Computed values

Calculations on MgYZnGe2 [P3m1] with HSE06 yield a second-order elastic constant C33 of 97.27 GPa, a second-order elastic constant C44 of 27.55 GPa, a polycrystalline Poisson's ratio ν (Hill average) of 0.307, a longitudinal sound speed in the polycrystalline material of 4.599 km/s, an isotropic aggregate V_S of 2.428 km/s and a Debye temperature (elastic) of 289.7 K.
Calculations on Y2TiNbSi2 [P-4m2] with PBEsol yield a second-order elastic constant C33 of 170.7 GPa, a second-order elastic constant C44 of 61.02 GPa, a highest spin magnetic moment among all atomic sites of 0.107 Bohr magnetons and a polycrystalline Poisson's ratio ν (Hill average) of 0.298.
Calculations on Zr3Te4 [R-3m, no. 166] with rVV10 yield a second-order elastic constant C33 of 58.02 GPa, a second-order elastic constant C44 of 9.23 GPa and a polycrystalline Poisson's ratio ν (Hill average) of 0.368.
Calculations on Al2Co3Cd [P4/mmm, no. 123] with PBEsol yield a second-order elastic constant C33 of 233.9 GPa, a second-order elastic constant C44 of 127.3 GPa, a free-carrier plasma energy averaged over all directions of 3.719 eV, a basal-plane Drude plasma energy ħω_p of 3.903 eV, a ħω_p,c of 3.319 eV and a ρ_0λ averaged over transport directions of 14.63 10⁻¹⁶ Ω m².
Calculations on W3Cu2Al3 [P3m1] with PBEsol yield a second-order elastic constant C33 of 303.8 GPa, a second-order elastic constant C44 of 57.71 GPa, a polycrystalline Poisson's ratio ν (Hill average) of 0.360, a longitudinal sound speed in the polycrystalline material of 4.651 km/s, an isotropic aggregate V_S of 2.173 km/s and a Debye temperature (elastic) of 292.9 K.
Calculations on PbCo2Ge2 [P-3m1, no. 164] with PBEsol yield a second-order elastic constant C33 of 319.0 GPa, a second-order elastic constant C44 of 42.52 GPa, a polycrystalline Poisson's ratio ν (Hill average) of 0.418, a longitudinal sound speed in the polycrystalline material of 3.922 km/s, an isotropic aggregate V_S of 1.473 km/s and a Debye temperature (elastic) of 198.1 K.
Calculations on La2LiC3O9F [P-6m2, no. 187] with PBEsol yield a second-order elastic constant C33 of 180.8 GPa, a second-order elastic constant C44 of 21.07 GPa, a polycrystalline Poisson's ratio ν (Hill average) of 0.341, a longitudinal sound speed in the polycrystalline material of 5.788 km/s, an isotropic aggregate V_S of 2.847 km/s and a Debye temperature (elastic) of 419.9 K.
Calculations on D1a Cu4Ti with PBEsol yield a second-order elastic constant C33 of 193.4 GPa, a second-order elastic constant C44 of 97.73 GPa, a polycrystalline Poisson's ratio ν (Hill average) of 0.343, a longitudinal sound speed in the polycrystalline material of 5.391 km/s, an isotropic aggregate V_S of 2.638 km/s and a Debye temperature (elastic) of 383.8 K.
Calculations on Sn7Ge4Si [P3m1, no. 156] with PBEsol yield a second-order elastic constant C33 of 97.55 GPa, a second-order elastic constant C44 of 24.57 GPa, a polycrystalline Poisson's ratio ν (Hill average) of 0.273, a theoretical Vickers hardness (H_v, empirical model) of 4.051 GPa, a longitudinal sound speed in the polycrystalline material of 3.986 km/s and an isotropic aggregate V_S of 2.228 km/s.
Calculations on InNb4GeN2 [P-6m2, no. 187] with PBEsol yield a second-order elastic constant C33 of 293.0 GPa, a second-order elastic constant C44 of 125.5 GPa, a polycrystalline Poisson's ratio ν (Hill average) of 0.305, a longitudinal sound speed in the polycrystalline material of 6.023 km/s, an isotropic aggregate V_S of 3.192 km/s and a Debye temperature (elastic) of 435.0 K.
Calculations on Zn6ZrSc2 [P6/mmm, no. 191] with PBEsol yield a second-order elastic constant C33 of 124.5 GPa, a second-order elastic constant C44 of 60.24 GPa, a polycrystalline Poisson's ratio ν (Hill average) of 0.233, a longitudinal sound speed in the polycrystalline material of 5.304 km/s, an isotropic aggregate V_S of 3.131 km/s and a Debye temperature (elastic) of 404.7 K.
Calculations on LuCoSi [P4/nmm] with PBEsol yield a second-order elastic constant C33 of 142.2 GPa, a second-order elastic constant C44 of 72.76 GPa, a polycrystalline Poisson's ratio ν (Hill average) of 0.263, a longitudinal sound speed in the polycrystalline material of 4.757 km/s, an isotropic aggregate V_S of 2.699 km/s and a Debye temperature (elastic) of 355.7 K.
In experiments on CdSe (P63mc), the C33 is 84.3 GPa (hexagonal, single crystal, 298 K), the C44 is 13 GPa (hexagonal, 298 K, ultrasound), the Poisson's ratio is 0.37, the longitudinal speed of sound is 3.86 km/s (300 K), the transverse speed of sound is 1.54 km/s (single crystal, 300 K, piezoelectrically active shear mode) and the Debye temperature is 181 K. With PBEsol, we obtain for wurtzite cadmium selenide [P6_3mc, no. 186] a second-order elastic constant C33 of 82.32 GPa, a second-order elastic constant C44 of 12.64 GPa, a polycrystalline Poisson's ratio ν (Hill average) of 0.370, a longitudinal sound speed in the polycrystalline material of 3.574 km/s, an isotropic aggregate V_S of 1.622 km/s and a Debye temperature (elastic) of 178.7 K.
Calculations on NbBa2O4 [I4/mmm, no. 139] with PBEsol yield a second-order elastic constant C33 of 206.7 GPa, a second-order elastic constant C44 of 40.50 GPa, a polycrystalline Poisson's ratio ν (Hill average) of 0.305, a longitudinal sound speed in the polycrystalline material of 5.553 km/s, an isotropic aggregate V_S of 2.940 km/s and a Debye temperature (elastic) of 390.9 K.
Calculations on Zn2SeCl2 [P-3m1, no. 164] with rVV10 yield a second-order elastic constant C33 of 42.12 GPa, a second-order elastic constant C44 of 9.13 GPa and a polycrystalline Poisson's ratio ν (Hill average) of 0.302.
Calculations on SrAgCuGe2 [I-4m2] with PBEsol yield a second-order elastic constant C33 of 134.2 GPa, a second-order elastic constant C44 of 42.85 GPa, a free-carrier plasma energy averaged over all directions of 5.686 eV, a basal-plane Drude plasma energy ħω_p of 5.074 eV, a ħω_p,c of 6.747 eV and a ρ_0λ averaged over transport directions of 13.62 10⁻¹⁶ Ω m².
With vdW-DF3-opt2, we obtain for BaSr2ZnSi2O8 [P-3m1] a second-order elastic constant C33 of 259.3 GPa, a second-order elastic constant C44 of 44.50 GPa, a polycrystalline Poisson's ratio ν (Hill average) of 0.291, a longitudinal sound speed in the polycrystalline material of 5.992 km/s, an isotropic aggregate V_S of 3.251 km/s and a Debye temperature (elastic) of 456.4 K.
With HSE06, we obtain for AlZn3Pt4 [I4/mmm, no. 139] a second-order elastic constant C33 of 262.7 GPa, a second-order elastic constant C44 of 80.16 GPa, a polycrystalline Poisson's ratio ν (Hill average) of 0.313, a longitudinal sound speed in the polycrystalline material of 4.537 km/s, an isotropic aggregate V_S of 2.369 km/s and a Debye temperature (elastic) of 325.4 K.
With vdW-DF-cx, we obtain for Al2MgGeN4 [I-42m, no. 121] a second-order elastic constant C33 of 214.5 GPa, a second-order elastic constant C44 of 145.7 GPa, a polycrystalline Poisson's ratio ν (Hill average) of 0.266, a longitudinal sound speed in the polycrystalline material of 8.758 km/s, an isotropic aggregate V_S of 4.946 km/s and a Debye temperature (elastic) of 728.9 K.
With PBEsol, we obtain for Al4ScP5 [I-4, no. 82] a second-order elastic constant C33 of 110.8 GPa, a second-order elastic constant C44 of 35.71 GPa, a polycrystalline Poisson's ratio ν (Hill average) of 0.344, a longitudinal sound speed in the polycrystalline material of 7.068 km/s, an isotropic aggregate V_S of 3.444 km/s and a Debye temperature (elastic) of 414.8 K.
With vdW-DF3-opt2, we obtain for Li2BaCaBi2 [P-3m1] a second-order elastic constant C33 of 54.59 GPa, a second-order elastic constant C44 of 27.87 GPa, a polycrystalline Poisson's ratio ν (Hill average) of 0.182, a longitudinal sound speed in the polycrystalline material of 3.393 km/s, an isotropic aggregate V_S of 2.116 km/s and a Debye temperature (elastic) of 226.4 K.
With HSEsol, we obtain for Ir2Si3 [P-3m1] a second-order elastic constant C33 of 337.0 GPa, a second-order elastic constant C44 of 79.21 GPa, a polycrystalline Poisson's ratio ν (Hill average) of 0.383, a longitudinal sound speed in the polycrystalline material of 5.420 km/s, an isotropic aggregate V_S of 2.361 km/s and a Debye temperature (elastic) of 328.3 K.
In experiments on InP (F-43m), the Poisson's ratio is 0.36 and the longitudinal speed of sound is 4.99 km/s. In experiments on InP (sphalerite, F-43m), the Knoop hardness is 535 kgf/mm², or 5.25 GPa (H15 load). In experiments on InP (zincblende, F-43m), the transverse speed of sound is 3.1 km/s (300 K). Calculations on indium phosphide (InP) [P4_2/mnm, no. 136] with r2SCAN yield a second-order elastic constant C33 of 124.6 GPa, a second-order elastic constant C44 of 25.98 GPa, a polycrystalline Poisson's ratio ν (Hill average) of 0.332, a theoretical Vickers hardness (H_v, empirical model) of 3.582 GPa, a longitudinal sound speed in the polycrystalline material of 4.601 km/s and an isotropic aggregate V_S of 2.305 km/s.
Calculations on HgGeS [P3m1, no. 156] with BEEF-vdW yield a second-order elastic constant C33 of 10.37 GPa, a second-order elastic constant C44 of 0.50 GPa and a polycrystalline Poisson's ratio ν (Hill average) of 0.319.